First-principles data

formula & space group & system & theory & remark & result \\
\hline
H interstitial in amorphous In-Hf-Zn-O (In:Hf:Zn = 3:1:2) & - & S6 (145-atom structural model) & HISS + transition-state theory with r2SCAN prefactors & a learned potential made the glass; the activation energy is too high, to judge by measurements on In-Ga-Zn oxides; corrected for the glass's own relaxation & log10 of the defect's diffusivity in cm²/s (at 100 °C, Fermi level at the conduction band minimum, with trapping at charge -1) -26.9; log10 of the defect's diffusivity in cm²/s (at 200 °C, Fermi level at the conduction band minimum, with trapping at charge -1) -21.4; log10 of the defect's diffusivity in cm²/s (at 300 °C, Fermi level at the conduction band minimum, with trapping at charge -1) -17.8; log10 of the defect's diffusivity in cm²/s (at 400 °C, Fermi level at the conduction band minimum, with trapping at charge -1) -15.3 \\
the gas-phase protolysis SiH2Cl2 + PH3 → PH2SiH2Cl + HCl & - & - & ωB97M-V//ωB97X-D3(BJ) & this method missed its lab check on activation energies & activation enthalpy at 298 K (from separated reactants, singlet path) 156.6 kJ/mol \\
TS(RhCl(PF3) + HF → RhHClF(PF3), gas-phase oxidative addition) & - & S = 1 pathway & ωB97X-D3(BJ) & - & F-H distance (breaking bond) 1.49 Å; F-H Mayer bond order (breaking bond) 0.21; Rh-F distance (forming bond) 2.04 Å; Rh-F Mayer bond order (forming bond) 0.52; Rh-H distance (forming bond) 1.53 Å; Rh-H Mayer bond order (forming bond) 0.71 \\
molybdenum disilicide & I4/mmm, #139 & Pd$_{\mathrm{Si}}$ center & RPBE on r2SCAN geometries & not checked against measurements; may not be converged with the cell's size & solution energy (against bulk Pd and bulk Si) 2.01 eV \\
hydroxylated monoclinic-ZrO$_2$($\bar{1}$11) slab with 4.5 nm⁻² bridging OH & - & recoil ejection of Zr from the surface, PKA: Zr with 6 Zr–O bonds to the surface, depth from topmost atom: 2.05 Å, direction: outward normal, cell: 1.33 nm², temperature: 0 K & r2SCAN molecular dynamics & not checked against measurements; may be off, as the trajectory didn't conserve energy well; the free atom's calculated spin isn't the real one's; a weaker kick sends it skimming sideways, and might free it in the end; from the kinematics of one elastic head-on hit from behind, so not a sputtering threshold & minimum He ion energy to give the threshold recoil 137 eV; minimum Ne ion energy to give the threshold recoil 37.1 eV; minimum Ar ion energy to give the threshold recoil 26.0 eV; minimum Kr ion energy to give the threshold recoil 22.0 eV; minimum Xe ion energy to give the threshold recoil 22.7 eV; minimum electron energy to give the threshold recoil 582 keV \\
θ-alumina & C2/m, #12 & V$_{\mathrm{O}}$-Mg$_{\mathrm{Al}}$ associate, 0 charge state, total spin 1/2, 3-coordinate O site (average O–Al distance 1.83 Å) and 6-coordinate Al site (average Al–O distance 1.93 Å), approximate point group C1 & HSE06 & this charge is never the stable one & net spin on all the Al atoms 0.59 electrons; net spin on all the Mg atoms 0.11 electrons; net spin on all the O atoms 0.29 electrons \\
clean bixbyite Y$_2$O$_3$(111) & - & reaction YCl3(PEt3)* + 3 H* (on O) → Y vacancy holding 3 H + YCl3(PEt3)(g) at a top Y atom (originally bonded to 5 O), 1.94 nm^2 surface supercell & r2SCAN+rVV10 & not checked against measurements; a state may be metastable & desorption energy of the etch product 6.71 eV \\
amorphous 1:4:1 indium-gallium-zinc oxide & - & In atom (neighbours O at 2.11, 2.14, 2.19, 2.21, 2.33 and 2.45 Å; nearest metal Ga at 3.04 Å; 4.19 Å from the defect) at an O vacancy holding one H (charge 0; as H on metal; the missing O was bonded to 2 Ga and 1 Zn; nearest metals Ga at 1.8 Å, Ga at 1.9 Å, Zn at 2.1 Å, Zn at 3.5 Å and In at 3.7 Å) & r2SCAN & a learned potential made the glass; it may ionize in a larger cell; this form is never the stable one in HSE06 & net s spin on the atom (in its PAW sphere) 0.002 electrons; net p spin on the atom (in its PAW sphere) 0.000 electrons; net d spin on the atom (in its PAW sphere) 0.000 electrons \\
a-InGaZnO$_4$ terminated by OH at an areal density of 6.9 nm⁻² & - & loss peak (mostly the symmetric C-H stretch of CH3 bonded to N) in the infrared difference spectrum (after less before, reacting groups only, field normal to the surface, 20 cm-1 line width) of the step O-H* + O-SiMe2(NMe2)* → (O)2SiMe2* + HNMe2 (earlier: SiMe2(NMe2)2 binds at O-H and loses NMe2 as HNMe2), supercell cross-section 1.2 nm² & r2SCAN+rVV10 & such values missed their lab check in r2SCAN+rVV10; one small patch, and a learned potential made the glass; the product may have lower forms & harmonic wavenumber 2970 cm-1 \\
NH$_3$-assisted hydrolysis of the Si–H bond of the silicon cluster model Si(SiH$_3$)$_2$(OH)-H in aqueous solution & - & plus 3 explicit H2O, etchant conc. 1 M, proceeding associatively & ωB97M-V/SMD//B3LYP-D4 & this method missed its lab check; in ωB97M-V/SMD it lies below a neighboring minimum, so is no barrier from that side & Gibbs energy of the third transition state relative to the separated reactants (H transfer, 25 °C) 62.4 kJ/mol \\
O vacancy close to the SiO$_2$/Si$_{0.25}$Ge$_{0.75}$(001) interface, with unstrained Si$_{0.25}$Ge$_{0.75}$ & - & 0.1 Å into the Si0.25Ge0.75 from interface 1, total charge +1, reaction: Si-H-Si → Si-Si + H on a nearby anion & r2SCAN + harmonic transition-state theory & one path at one site in one model; only H's modes are counted; no tunnelling; not checked against measurements & kinetic isotope effect on the forward rate, hydrogen over deuterium (at 125 °C) 1.9; kinetic isotope effect on the forward rate, hydrogen over deuterium (at 400 °C) 1.6 \\
amorphous 2:3:1 indium-gallium-zinc oxide & - & Ga atom (bonded to 4 O; 3.89 Å from the defect) at an O vacancy holding one H (charge +1; as H on metal; the missing O was bonded to 2 In and 1 Ga; nearest metals Ga at 1.9 Å, In at 1.9 Å, In at 2.5 Å, Ga at 2.9 Å and Zn at 3.0 Å) & r2SCAN & not checked against measurements; a learned potential made the glass; without the cell's charged background, about 0.2 eV higher per unit of positive charge; with the core hole its sign may differ & initial-state Ga 1s binding-energy shift (relative to its element's mean in the defect-free film) -0.52 eV; initial-state Ga 1s binding-energy shift (relative to the same atom without the defect) -0.01 eV \\
initially clean anatase TiO$_2$(001) after adsorption of 10.9 HBr/nm² & - & removal of one surface atom as TiBr4(g), 1.28 nm^2 surface supercell & r2SCAN+rVV10 & not checked against measurements; a lower structure may exist; a rebuilt layer, which a real surface needn't reach; an upper bound; the starting surface has a lower form & removal energy (at the easiest site found, with any ligands taken from the surface) 1.20 eV \\
Si(OH)$_3$-NHSi(NH$_2$)$_3$ cluster (model of silicon nitride) at the second transition state of aqueous Si-N cleavage by F⁻ & - & 3 further explicit waters, etchant at 1 mol/L, associative path; at this point: 2 H transfers & ωB97M-V/SMD//B3LYP-D4 & - & Si-N Wiberg bond order (bond to the leaving group) 0.51; intrinsic atomic orbital charge on the central Si 1.87 e; intrinsic atomic orbital charge on the leaving N -1.07 e \\
bare α-quartz SiO2(0001), closed by siloxane bridges & - & reaction NH3 → NH2* + H* (dissociative adsorption), 1.44 nm² cell & RPBE//r2SCAN+rVV10 & not checked against measurements & adsorption energy before reaction (negative if bound) 0.25 eV; reaction energy (from the separated reactants to the product, at the best site found) -0.03 eV \\
titanium aluminide & P4/mmm, #123 & L1₀ lattice, sheared in the [1$\bar{1}$0] direction on the (110) plane, remaining stresses relaxed & RPBE & not checked against measurements & engineering shear strain at the peak stress 22.1 % \\
4H-silicon carbide & - & N$_{\mathrm{i}}$-S$_{\mathrm{C}}$ associate, 4H polytype, charge 0, spin 1/2, on the hexagonal site of C, about C1 symmetry, nucleus: S with 1 N at 1.59 Å and 3 Si at 2.07 to 2.37 Å, part of the defect, 2.14 Å from the atom with the most spin & DD-PBE0 on HSE06 geometries & this charge is never the stable one; the isotropic part lacks core polarization & isotropic ³³S hyperfine coupling a 34.3 MHz; axial ³³S hyperfine coupling b (A∥ = a + 2b) 2.11 MHz \\
p(2×1)-O/Mo(110) (0.5 ML, threefold hollow) & - & C atom (in C4H9O; bonded to 3 H and C; one of 3 alike) of reacted Hf(OtBu)4 (split into C12H27HfO3 (on O) and C4H9O (on Mo)), θ = 0.55 nm⁻² & r2SCAN ΔSCF on r2SCAN+rVV10 geometries & not checked against measurements; other products may be lower & core-level C 1s binding-energy shift (relative to C bonded to 3 H and C in gaseous Hf(OtBu)4, after adding the adsorbate-free surface's work function) -0.66 eV; initial-state part of the C 1s shift (relative to C bonded to 3 H and C in gaseous Hf(OtBu)4, after adding the adsorbate-free surface's work function) 1.01 eV; final-state (screening) part of the C 1s shift (relative to C bonded to 3 H and C in gaseous Hf(OtBu)4, after adding the adsorbate-free surface's work function) -1.67 eV \\
interstitial O near the interface of HfO2 on Ge(001) & - & 0.5 Å into the Ge from interface 1, the upper (001) face of Ge against HfO2, bonded to 2 Ge at charge +2, bonded to 1 Ge + 1 Hf at charge -2 & r2SCAN & one site in one model; shallow levels aren't counted; includes a wider rearrangement of the stack & stable charge across the gap of Ge 0.00 e \\
pristine iridium (111) substrate & - & intact adsorbed WCl5, θ = 0.98 nm⁻² & r2SCAN on r2SCAN+rVV10 geometries & - & work function with the adsorbate 5.82 eV \\
monoclinic hafnium oxide & P2$_1$/c, #14 & Cu$_{\mathrm{i}}$-Al$_{\mathrm{Hf}}$ associate, charge -1, spin 1/2, about C1 symmetry, nucleus: Hf with 7 O at 2.04 to 2.27 Å, 4.53 Å from the atom with the most spin & PBEsol on HSE06 geometries & hardly checked against measurements for such a metal; this charge is never the stable one; the orbital term is left out, and may be large; the isotropic part lacks core polarization & isotropic ¹⁷⁷Hf hyperfine coupling a 39.9 MHz; axial ¹⁷⁷Hf hyperfine coupling b (A∥ = a + 2b) 1.10 MHz \\
bare GaAs(110) & - & adsorbed product of the step H2O → OH* + H* (H2O dissociates at a bond to H), coverage 0.74 per nm² & r2SCAN on r2SCAN+rVV10 geometries & the product may have lower forms & shift of the vacuum level by the adsorbate (relative to the adsorbate-free surface) 0.21 eV \\
zircon-type ZrSiO$_4$ & - & Ag$_{\mathrm{Zr}}$ center & DD-RSH-CAM & this charge state isn't settled & distance from the Ag atom to its nearest neighbour, O (charge +1) 2.00 Å; displacement of the Ag atom from the lattice site (charge +1) 0.41 Å; distance from the Ag atom to its nearest neighbour, O (charge -1) 2.13 Å; displacement of the Ag atom from the lattice site (charge -1) 0.33 Å; distance from the Ag atom to its nearest neighbour, O (charge -2) 2.20 Å; displacement of the Ag atom from the lattice site (charge -2) 0.00 Å \\
wurtzite zinc oxide & P6$_3$mc, #186 & Li$_{\mathrm{Zn}}$-Cu$_{\mathrm{Zn}}$ associate, -1 charge state, S = 1/2, symmetry close to Cs & PBEsol on HSE06 geometries & - & net spin on all the Cu atoms 0.59 electrons; net spin on all the Li atoms 0.00 electrons; net spin on all the O atoms 0.37 electrons; net spin on all the Zn atoms 0.03 electrons \\
amorphous Si$_{44}$O$_{66}$ (SiOₓ, x = 1.5) & - & one He atom, at the minimum-energy site of one simulation cell, centre 3.01 Å from the closest atom of the guest-free glass, closest contact He···O = 3.02 Å & rev-vdW-DF2 on r2SCAN+rVV10 geometries & not checked against measurements; the glass is a bond-switching model & solution energy (from the free gas, negative if bound) -0.05 eV \\
amorphous In-Ga-Zn oxide (In:Ga:Zn = 2:1:3) & - & O atom (bonded to 2 In, 1 Ga and 1 Zn; 3.83 Å from the defect) at interstitial H (charge -1; as a hydroxyl; nearest metals Ga at 2.3 Å, In at 2.7 Å, Zn at 2.7 Å, In at 2.9 Å and In at 3.0 Å) & r2SCAN & such values missed their lab check; a learned potential made the glass; the structure isn't a minimum in HSE06; it may ionize in a larger cell; metals trap two of the electrons, and in HSE06 such forms are almost never as stable as charge +1 & quadrupole coupling C_Q of ¹⁷O -2.34 MHz; field-gradient asymmetry η 0.86 \\
Ca-Zr co-doped h-BN-like GaN (8.33% Ca, 8.33% Zr of cation sites), constrained to be planar & - & ε$_{xx}$ = ε$_{yy}$ = +2% referred to the wurtzite phase's (0001) plane, one SQS realization, Ga$_{40}$Ca$_4$Zr$_4$N$_{48}$ & HSE06 on r2SCAN+rVV10 geometries & this method missed its lab check & theoretical band gap (counting any defect levels) 2.5 eV \\
reaction CpH* → (Cp)* + H* on Si-terminated NiSi2(111) precovered with 15.6 Si per nm² & - & cell cross-section 1.15 nm^2 & rev-vdW-DF2 & the surface itself rearranges; the layer rearranges into a lower form than its reference & C-H distance in the transition state (breaking bond) 1.50 Å; magnitude of the transition state's imaginary frequency (rigid slab) 1198 cm-1; net Bader charge on the adsorbate in the transition state -0.65 e; zero-point correction to the forward barrier -0.21 eV \\
third intermediate of the wet etch of Si₃N₄ by aqueous HF, for cleavage of the Si-N bond of the cluster SiF$_3$-N(SiH$_3$)$_2$ & - & 2 further explicit waters, etchant at 1 mol/L, associative path; at this point: adduct & ωB97M-V/SMD//B3LYP-D4 & - & Si-N Wiberg bond order (bond to the leaving group) 0.41; intrinsic atomic orbital charge on the central Si 1.98 e; intrinsic atomic orbital charge on the leaving N -1.09 e; Si-O Wiberg bond order (new bond) 0.41 \\
aqueous Si(OH)$_3$-OSiH$_3$ + H$_3$PO$_4$ reaction (Si–O cleavage, SiO$_2$ cluster model) & - & no added explicit water, 1 mol L⁻¹ etchant, associative reaction path & LC-ωPBE-D3(BJ)/SMD//B3LYP-D4 & this method missed its lab check & Gibbs energy of the reactant complex relative to the separated reactants (25 °C) 13.0 kJ/mol; Gibbs energy of the first transition state relative to the separated reactants (Si-O forms and H transfer, 25 °C) 74.5 kJ/mol; Gibbs energy of the intermediate relative to the separated reactants (adduct, 25 °C) 57.6 kJ/mol; Gibbs energy of the product complex relative to the separated reactants (25 °C) 23.9 kJ/mol \\
wurtzite GaN & P63mc & Ta on Ga's site, charge +1, spin 1/2, about Cs symmetry, nucleus: Ga with 4 N at 1.94 to 1.98 Å, 3.28 Å from the atom with the most spin, mean of 2 alike & PBEsol on HSE06 geometries & rough, as it's sensitive to the k-mesh; the isotropic part lacks core polarization & isotropic ⁶⁹Ga hyperfine coupling a 80.8 MHz; axial ⁶⁹Ga hyperfine coupling b (A∥ = a + 2b) 2.00 MHz \\
inverse spinel zinc orthostannate & P4$_1$22, #91 & P$_{\mathrm{i}}$ center, using elemental reference phases for the atomic chemical potentials & r2SCAN with HSE06 band edges & a lower state may be missing; an unsure finite-size correction; not checked against measurements & formation energy with Fermi level in mid gap -0.87 eV; most stable charge with Fermi level in mid gap 5 e \\